Compound & System & Theory & Remark & Result \\
\hline
dangling bond on a germanium atom with two Ge and one O nearest neighbors, in the vicinity of the GeO₂/Ge(001) interface & 0.9 Å into the Ge from interface 1, total charge 0, reaction: Ge• + NH3 → Ge-NH2 + H & HISS + transition-state theory with a kT/h prefactor & one path at one site in one model; the dangling bond's spin starts on another atom; the bonds that change differ from those named; the released atom ends up bonded, not free; not checked against measurements & log10(kf/s⁻¹) with zero-point energy correction at 125 °C -8.6; log10(kf/s⁻¹) with zero-point energy correction at 400 °C 0.4; log10(k_reverse [s⁻¹]) at 125 °C, incl. ZPE 8.0; log10(k_reverse [s⁻¹]) at 400 °C, incl. ZPE 10.3 \\
N• centre with two Si back-bonds near the interface of nitrided SiO₂ on Si₀.₇₅Ge₀.₂₅(110) with its in-plane lattice matched to Si & 0.3 Å into the amorphous SiO2 from interface 2, total charge 0, reaction: N-H + H′2 → N-H′ + HH′ & HSE06 + transition-state theory with a kT/h prefactor & one path at one site in one model; this method missed its lab check & log10(kf/s⁻¹) with zero-point energy correction at 125 °C -26.6; log10(kf/s⁻¹) with zero-point energy correction at 400 °C -10.2; log10(k_reverse [s⁻¹]) at 125 °C, incl. ZPE -26.5; log10(k_reverse [s⁻¹]) at 400 °C, incl. ZPE -10.2 \\
regular network O atom close to the interface of amorphous Al₂O₃ on amorphous In₃GaZn₂O₈ & 2.0 Å into the amorphous Al2O3 from interface 1, total charge +1, reaction: O-H → H on another O, sought towards the channel's middle & r²SCAN + transition-state theory with a kT/h prefactor & one path at one site in one model; not checked against measurements & log10(kf/s⁻¹) with zero-point energy correction at 125 °C 0.2; log10(kf/s⁻¹) with zero-point energy correction at 400 °C 5.6; log10(k_reverse [s⁻¹]) at 125 °C, incl. ZPE -3.5; log10(k_reverse [s⁻¹]) at 400 °C, incl. ZPE 3.4 \\
an In dangling bond (backed by two P and one O) near the interface of HfO2 on In-terminated InP(001) & 0.9 Å into the InP from interface 2, the lower cation-terminated (001) face of InP against HfO2, total charge 0, reaction: In-H → bare In + H in a nearby bond & HISS + transition-state theory with a kT/h prefactor & one path at one site in one model; the bonds that change differ from those named; not checked against measurements & log10(kf/s⁻¹) with zero-point energy correction at 125 °C -13.0; log10(kf/s⁻¹) with zero-point energy correction at 400 °C -2.2 \\
threefold-coordinated Ge atom with one dangling bond and three Ge neighbours, near the interface between Al₂O₃ and Ge(001) & 0.6 Å into the Ge from interface 2, the lower (001) face of Ge against Al2O3, total charge +1, reaction: Ge-H → bare Ge + H in a nearby bond & HISS + transition-state theory with a kT/h prefactor & one path at one site in one model; a carrier stays in the bands, so the reacting atoms have another charge; not checked against measurements & log10(kf/s⁻¹) with zero-point energy correction at 125 °C -16.0; log10(kf/s⁻¹) with zero-point energy correction at 400 °C -4.0; log10(k_reverse [s⁻¹]) at 125 °C, incl. ZPE 2.7; log10(k_reverse [s⁻¹]) at 400 °C, incl. ZPE 7.1 \\
a Si dangling bond (backed by three N) near the interface of Si3N4 on the polar faces of Al0.25Ga0.75N & 1.0 Å into the amorphous Si3N4 from interface 2, the N face, (000-1), of Al0.25Ga0.75N against Si3N4, total charge 0, reaction: Si-H + H2O → Si-OH + H2 & RPBE + transition-state theory with a kT/h prefactor & one path at one site in one model; not checked against measurements & log10(kf/s⁻¹) with zero-point energy correction at 125 °C -5.1; log10(kf/s⁻¹) with zero-point energy correction at 400 °C 2.5; log10(k_reverse [s⁻¹]) at 125 °C, incl. ZPE -3.2; log10(k_reverse [s⁻¹]) at 400 °C, incl. ZPE 3.6 \\
O vacancy near the interface of amorphous SiO₂ on single-layer MoS₂ & 2.5 Å into the amorphous SiO2 from interface 1, total charge 0, reaction: Si-Si + NH3 → Si-NH2 + H-Si & RPBE + transition-state theory with a kT/h prefactor & one path at one site in one model; not checked against measurements & log10(kf/s⁻¹) with zero-point energy correction at 125 °C -7.6; log10(kf/s⁻¹) with zero-point energy correction at 400 °C 1.0; log10(k_reverse [s⁻¹]) at 125 °C, incl. ZPE -19.7; log10(k_reverse [s⁻¹]) at 400 °C, incl. ZPE -6.2 \\
regular O atom near the interface of amorphous SiO2 on rutile SnO2(101) & 3.7 Å into the amorphous SiO2 from interface 1, total charge +1, reaction: O-H → H on another O, sought towards the channel's middle & HISS + transition-state theory with a kT/h prefactor & one path at one site in one model; a higher saddle may be missing; the reactants have a lower arrangement; not checked against measurements & log10(kf/s⁻¹) with zero-point energy correction at 125 °C 5.8; log10(kf/s⁻¹) with zero-point energy correction at 400 °C 9.0 \\
Si dangling bond backed by two Si and one Ge near the SiO₂/Si₀.₅Ge₀.₅(001) interface, with the Si₀.₅Ge₀.₅ strained to Si & 0.8 Å into the Si0.5Ge0.5 from interface 2, total charge 0, reaction: Si• + NH3 → Si-NH2 + H & HSE06 + transition-state theory with a kT/h prefactor & one path at one site in one model; the bonds that change differ from those named; the released atom ends up bonded, not free; not checked against measurements & log10(kf/s⁻¹) with zero-point energy correction at 125 °C -6.4; log10(kf/s⁻¹) with zero-point energy correction at 400 °C 1.7; log10(k_reverse [s⁻¹]) at 125 °C, incl. ZPE 2.7; log10(k_reverse [s⁻¹]) at 400 °C, incl. ZPE 7.1 \\
As DB [one Al, one Ga, one In back-bonded] near the Al₂O₃/As-terminated In₀.₅Ga₀.₅As(001) interface & 1.0 Å into the In0.5Ga0.5As from interface 2, the lower As-terminated (001) face of In0.5Ga0.5As against Al2O3, total charge 0, reaction: As-H + NH3 → As-NH2 + H2 & r²SCAN+rVV10 + transition-state theory with a kT/h prefactor & one path at one site in one model; not checked against measurements & log10(kf/s⁻¹) with zero-point energy correction at 125 °C -15.3; log10(kf/s⁻¹) with zero-point energy correction at 400 °C -3.5; log10(k_reverse [s⁻¹]) at 125 °C, incl. ZPE 0.3; log10(k_reverse [s⁻¹]) at 400 °C, incl. ZPE 5.7 \\
O vacancy close to the interface between Al₂O₃ and 4H-SiC(0001) & 0.5 Å into the amorphous Al2O3 from interface 2, the C face, (000-1), of 4H-SiC against Al2O3, total charge +1, reaction: H in the O vacancy → the vacancy + H on a nearby anion & HISS + transition-state theory with a kT/h prefactor & one path at one site in one model; the reactants have a lower arrangement; not checked against measurements & log10(kf/s⁻¹) with zero-point energy correction at 125 °C -19.4; log10(kf/s⁻¹) with zero-point energy correction at 400 °C -6.0 \\
As dangling bond backed by two Ga and one As, near the Al₂O₃/As-terminated GaAs(001) interface & 1.6 Å into the GaAs from interface 2, the lower As-terminated (001) face of GaAs against Al2O3, total charge +1, reaction: As-H + H in a bond of the channel → bare As + H2 & HISS + transition-state theory with a kT/h prefactor & one path at one site in one model; a route with other bond changes is lower; the bonds that change differ from those named; an end point may not be fully relaxed; not checked against measurements & log10(kf/s⁻¹) with zero-point energy correction at 125 °C -16.5; log10(kf/s⁻¹) with zero-point energy correction at 400 °C -4.3; log10(k_reverse [s⁻¹]) at 125 °C, incl. ZPE 1.4; log10(k_reverse [s⁻¹]) at 400 °C, incl. ZPE 6.3 \\
V_O near the SiO₂/Al₀.₂₅Ga₀.₇₅N interface on the polar faces of Al₀.₂₅Ga₀.₇₅N & 1.4 Å into the amorphous SiO2 from interface 1, the metal face, (0001), of Al0.25Ga0.75N against SiO2, total charge +1, reaction: H in the O vacancy → the vacancy + H on a nearby anion & HISS + transition-state theory with a kT/h prefactor & one path at one site in one model; not checked against measurements & log10(kf/s⁻¹) with zero-point energy correction at 125 °C -27.9; log10(kf/s⁻¹) with zero-point energy correction at 400 °C -11.0 \\
threefold-coordinated Si atom with one dangling bond and three Si neighbours, near the interface between HfO₂ and Si(001) & 0.7 Å into the Si from interface 2, the lower (001) face of Si against HfO2, total charge 0, reaction: among the atoms of Si-H + HCl, a step that breaks Si-H, O-H and Hf-Cl and forms Si-Cl, Hf-Cl, Hf-H and H-H & r²SCAN + transition-state theory with a kT/h prefactor & one path at one site in one model; a more direct path may be much lower; not checked against measurements & log10(kf/s⁻¹) with zero-point energy correction at 125 °C -4.0; log10(kf/s⁻¹) with zero-point energy correction at 400 °C 3.2; log10(k_reverse [s⁻¹]) at 125 °C, incl. ZPE -6.4; log10(k_reverse [s⁻¹]) at 400 °C, incl. ZPE 1.7 \\
an N dangling bond (backed by three Ga) near the interface of SiO2 on the polar faces of GaN & 0.8 Å into the GaN from interface 2, the N face, (000-1), of GaN against SiO2, total charge 0, reaction: N-H + H′2 → N-H′ + HH′ & HISS + transition-state theory with a kT/h prefactor & one path at one site in one model; not checked against measurements & log10(kf/s⁻¹) with zero-point energy correction at 125 °C -17.9; log10(kf/s⁻¹) with zero-point energy correction at 400 °C -5.1; log10(k_reverse [s⁻¹]) at 125 °C, incl. ZPE -17.8; log10(k_reverse [s⁻¹]) at 400 °C, incl. ZPE -5.0 \\